Calculated properties

- pristine TiN(100), surface Ti atom (bonded to 5 N, and to F of the adsorbate; level with the adsorbate-free surface's top heavy atom; one of 4 alike) beside the adsorbed product of the step WF6 → WF5* + F*, coverage 0.86 × 10¹⁴ cm⁻²: PBEsol ΔSCF on r²SCAN+rVV10 geometries (remark: its lab check passed, but had no case like this; the program warned about the relaxation's electronic state; the product may have lower forms) core-level Ti 2p3/2 binding-energy shift (relative to the substrate's own line) 0.14 eV
- amorphous 1:1:2 indium-gallium-zinc oxide, Zn atom (bonded to 4 O; 3.90 Å from the defect) at an O vacancy holding one H (charge +1; as H on metal; the missing O was bonded to 2 Ga and 1 Zn; nearest metals Ga at 1.7 Å, Zn at 2.1 Å, Ga at 2.4 Å, Zn at 3.5 Å and Zn at 3.6 Å): r2SCAN meta-GGA (remark: not checked against measurements; a learned potential made the glass; without the cell's charged background, about 0.2 eV higher per unit of positive charge; with the core hole its sign may differ) initial-state Zn 1s binding-energy shift (relative to its element's mean in the defect-free film) -0.39 eV, initial-state Zn 1s binding-energy shift (relative to the same atom without the defect) 0.17 eV
- zirconium(III) nitride (Fm-3m, #225), Y dissolved, rich limits from the elemental reference phases or the onset of spontaneous vacancy formation, neglecting secondary compound phases: PBEsol on r²SCAN geometries (remark: the same calculation in r2SCAN missed its lab check) equilibrium activation energy of diffusion by Zr vacancies, from its most stable site (Zr-rich) 7.49 eV, equilibrium activation energy of diffusion by Zr vacancies, from its most stable site (N-rich) 4.52 eV
- cleavage of the Si–N bond by HF in water for the SiF3-NHBH2 cluster model of SiBN, microsolvated by 3 extra waters, 1 mol/L etchant, associative route: ωB97M-V/SMD//B3LYP-D4 (remark: this method missed its lab check; ωB97M-V's Si-N barriers are far below those from measured etch rates) gas-phase electronic part of the Gibbs energy barrier at 25 °C 18.8 kJ/mol, continuum solvation part of the Gibbs energy barrier at 25 °C -27.9 kJ/mol, zero-point part of the Gibbs energy barrier at 25 °C 2.3 kJ/mol, thermal enthalpy part of the Gibbs energy barrier at 25 °C 0.0 kJ/mol, entropic (-TΔS) part of the Gibbs energy barrier at 25 °C 50.2 kJ/mol
- the reaction NbCl5* → NbCl4* + Cl* on Si-terminated NbSi2(10-12) precovered with 9.8 H per nm², 1.53 nm² cell: harmonic transition-state theory on RPBE//rev-vdW-DF2 (remark: the surface itself rearranges; the layer rearranges into a higher form than its reference, and a lower one may exist; may be too fast, as any rise to the separated fragments isn't counted) log10 of the reaction probability per collision from the gas (300 °C, if the layer doesn't block it) -13.6
- dimerized (100) face of Si0.5Ge0.5, each dimer carrying OH on its silicon atom and H on its germanium atom, with the OH groups zigzagging from side to side along the row, surface Si atom (bonded to O and 2 Ge, and to F of the adsorbate; 0.7 Å below the adsorbate-free surface's top heavy atom) beside reacted SF6 (split into F4S (with no bond to the surface) and 2 × F (on Si)), coverage 0.82 × 10¹⁴ cm⁻²: r²SCAN on r²SCAN+rVV10 geometries (remark: one random arrangement of the alloy; other products may be lower) Bader charge of Si (ground state) 1.78 e, Bader charge of Si (with the core hole, counting its charge) 1.39 e
- SiC (F-43m), under a constant hydrostatic tension of 2 GPa, in tension along [100], other stresses relaxed, stress and strain counted from the hydrostatic state: r2SCAN meta-GGA stiffness of the softest long-wavelength acoustic wave (at 30% tensile strain) 22.6 GPa
- otherwise clean InSb(110) surface, reaction CH3* + H* → CH4(g) (recombinative desorption) at two bonded surface atoms (In-CH3 and Sb-H), 1.80 nm² simulation cell: transition-state theory on r²SCAN+rVV10 (remark: this method missed its lab check on barriers) log10 of the rate constant of crossing the barrier in s⁻¹ (300 °C) 1.6, log10 of the rate constant of crossing the barrier in s⁻¹ (400 °C) 3.3, log10 of the rate constant of crossing the barrier in s⁻¹ (500 °C) 4.5
- reaction 5 Ti(CH3)2Cp2(g) + 13 SiH3N(CH3)2(g) → Ti5Si3(s) + 10 cyclo[CH(SiH3)CHCHCHCH](g) + 13 CH3NCH2(g) + 5 C2H4(g) + 16 H2(g): r²SCAN+rVV10//rev-vdW-DF2 (remark: this method missed its lab check, putting depositions too far uphill) electronic reaction energy 31.10 eV, reaction free energy with each gas at 1 bar (200 °C) 10.22 eV, reaction free energy with each gas at 1 bar (300 °C) 6.62 eV, reaction free energy with each gas at 1 bar (400 °C) 3.00 eV
- β-Ga2O3 (C2/m), Ca on Ga's site next to In on Ga's site, charge 0, spin 1/2, on the Ga site with 6 O at a mean 2.00 Å and the Ga site with 6 O at a mean 2.00 Å, about C1 symmetry, nucleus: In with 6 O at 2.08 to 2.21 Å, part of the defect, 5.03 Å from the atom with the most spin: r²SCAN on HSE06 geometries quadrupole coupling eQVzz/h of ¹¹⁵In 132 MHz, net spin on the atom (in its Voronoi cell) 0.000 electrons
- C_Si substitutional defect near the SiO2-on-4H-SiC polar-face interfaces (model 3), 0.8 Å into the 4H-SiC from interface 1, the Si face, (0001), of 4H-SiC against SiO2, at a site bonded to 3 C + 1 O, Fermi level at the VBM of 4H-SiC, against graphite and Si: r2SCAN meta-GGA (remark: one site in one model; its rebonding leaves an atom further out short of a bond; not checked against measurements) formation energy (charge +2) 5.99 eV
- amorphous oxide of In and Ga in the atomic ratio 1:2, Ga atom (bonded to 3 O and 1 H; to 4 O without the defect; 1.69 Å from the defect) at an O vacancy holding one H (charge +1; as H on metal; the missing O was bonded to 2 Ga; nearest metals Ga at 1.8 Å, Ga at 2.0 Å, Ga at 2.7 Å, In at 3.3 Å and In at 3.6 Å): r2SCAN meta-GGA (remark: such values missed their lab check; a learned potential made the glass) quadrupole coupling C_Q of ⁷¹Ga -25.8 MHz, field-gradient asymmetry η 0.42
- gaseous In(SH), name: (sulfanyl)indium: binary-encounter-Bethe (BEB) theory on G0W0 levels//ωB97X-D3(BJ) (remark: not checked against measurements) total electron-impact ionization cross section at 70 eV 9.35 Å², total electron-impact ionization cross section at 100 eV 8.79 Å², total electron-impact ionization cross section at 200 eV 6.81 Å², total electron-impact ionization cross section at 500 eV 4.02 Å², total electron-impact ionization cross section at 1000 eV 2.46 Å²
- amorphous oxide of In and Ga in the atomic ratio 2:1, In atom (with a share of the trapped electrons; neighbours O at 2.18, 2.24 and 2.31 Å; nearest metal Ga at 3.09 Å; 2.82 Å from the defect) at interstitial H (charge -1; as a hydroxyl; nearest metals Ga at 2.3 Å, In at 2.4 Å, In at 2.5 Å, In at 2.7 Å and In at 2.8 Å): r2SCAN meta-GGA (remark: not checked against measurements; a learned potential made the glass; it may ionize in a larger cell; metals trap two of the electrons, and in HSE06 such forms are almost never as stable as charge +1; without the cell's charged background, about 0.2 eV higher per unit of positive charge; with the core hole its sign may differ) initial-state In 1s binding-energy shift (relative to its element's mean in the defect-free film) 0.20 eV, initial-state In 1s binding-energy shift (relative to the same atom without the defect) -0.39 eV
- glassy MgSiO3, reaction Mg-O + NH3 → Mg-NH2 + H-O of one molecule with one Mg-O bond, one scissile bond of 1.97 Å picked for a low-energy TS, attacked Mg centre bearing 4 O, departing O bearing 1 Si and 2 Mg at 91° and 141° to the scissile bond: PBE0-D3(BJ) on r²SCAN+rVV10 geometries (remark: not checked against measurements; a learned potential made the glass; other bonds change too; the search is unsure in glasses with a metal) energy of the molecule beside the bond before it reacts (relative to the free gas and the empty glass) -1.05 eV
- Rh deposition reaction RhH(PF3)4 (g) + 1/2 O3 (g) → Rh (s) + 4 PF3 (g) + 1/2 O2 (g) + 1/2 H2O (g): CCSD(T) with measured sublimation enthalpies reaction enthalpy at 298 K -0.15 eV
- Si2N2O (Cmc21), sinoite structure, axes c < b < a, in shear on (001) along [110], other stresses relaxed: r2SCAN meta-GGA distance between the Si-N neighbours that the load stretches most (at 0% shear strain) 1.720 Å, distance between the Si-N neighbours that the load stretches most (at 1.4% shear strain) 1.721 Å, distance between the Si-N neighbours that the load stretches most (at 3.5% shear strain) 1.724 Å, distance between the Si-N neighbours that the load stretches most (at 7% shear strain) 1.729 Å, distance between the Si-N neighbours that the load stretches most (at 10.5% shear strain) 1.734 Å, distance between the Si-N neighbours that the load stretches most (at 14% shear strain) 1.741 Å
- Sn diffusing along the Rh(111)/TiN(111) CSL interface (Ti termination), domain-matched at 16:13 surface unit cells, 13.9° twist, TiN carrying strains of -0.4% and -0.4%: DFT (PBEsol) (remark: the same calculation in r2SCAN missed its lab check; an idealized interface; metastable, as the host can rebuild around the defect) migration barrier of the pair of substitutional Sn and a vacancy on Rh sites (along [-101]) 2.14 eV, migration barrier of the pair of substitutional Sn and a vacancy on Rh sites (along [1-21]) 2.14 eV
- CHCCHC* → CCHC* + CH* on Ir(111) precovered with 5.8 O atoms/nm², periodic surface cell of 1.03 square nanometres: optB88-vdW//rev-vdW-DF2 (remark: the same calculation in rev-vdW-DF2 missed its lab check on clean surfaces' barriers; the barrier may be too high, as the path starts above the reactants' lowest state; the layer rearranges into a higher form than its reference, and a lower one may exist; the clean surface's value is doubtful) energy of the transition state less that on the clean surface, both relative to the gas 1.44 eV
- zinc-blende indium monophosphide, P(In)–P(In) center, charge 0, C1 symmetry, local vibrational mode: the 3rd highest of 15 found about its light atoms: r2SCAN meta-GGA (remark: further local modes may be missing) harmonic wavenumber 378 cm-1, harmonic wavenumber (64-site cell, one k-point) 373 cm-1
- perovskite (BaZrO3)_8 cell with 1 Ba missing and W occupying 1 of the Zr positions, lowest-energy arrangement found, stress-free, space group R3m, pseudocubic axes with a ≤ b ≤ c, single domain at 0 K, clamped strain: r²SCAN+rVV10 with PBEsol's Born charges and ε∞ (remark: this method missed its lab check) mean static permittivity 44.5, static permittivity along a 44.5, static permittivity along b 44.5, static permittivity along c 44.5
- zirconium trialuminide (I4/mmm, #139), V(Al)–N(i) center, V_Al on 4c in the D0_23 phase: RPBE (remark: not checked against measurements) formation energy relative to that of N's most stable site (extreme Al-rich limit, where a native defect costs no energy) 1.68 eV, formation energy relative to that of N's most stable site (extreme Zr-rich limit, where a native defect costs no energy) 0.14 eV, formation energy relative to that of N's most stable site (chemical potentials midway between their two extremes) 0.54 eV
- shorted capacitor of tetragonal (P42/nmc) Hf0.5Zr0.5O2 (100) between O-ended RuO2(100) electrodes, 8 cation planes thick, ordered alloy, clamped to the polar phase's lattice, pseudocubic indices, fourfold axis in the plane along the polar phase's long axis, rutile RuO2 strained to fit the film, abrupt single-domain model, planes counted from an interface, mean of both sides: r²SCAN+rVV10 (remark: not checked against measurements; an electrode reconstructed) density of states at the Fermi level in cation plane 1 0.045 per eV per cation, density of states at the Fermi level in cation plane 2 0.0023 per eV per cation, density of states at the Fermi level in cation plane 3 0.000215 per eV per cation, density of states at the Fermi level in cation plane 4 2.55e-05 per eV per cation
- amorphous oxide of Ga and Zn in the atomic ratio 1:1, Ga atom (with a share of the trapped electrons; neighbours O at 1.86, 1.87 and 1.89 Å; nearest metal Ga at 2.58 Å; 2.88 Å from the defect) at interstitial H (charge -1; as a hydroxyl; nearest metals Zn at 2.6 Å, Ga at 2.6 Å, Zn at 2.7 Å, Zn at 2.8 Å and Ga at 2.9 Å): r2SCAN meta-GGA (remark: a learned potential made the glass; metals trap two of the electrons) gain of s electrons in the atom's sphere (relative to the same atom without the defect) 0.06